Calculated properties

| Compound | Space group | Case | Method | Calculated E$_g$ [eV] |
|---|---|---|---|---|
| C$_2$N$_3$Ti$_5$ (100) | C2/m | 13.1 Å slab | PBE | 0.00 |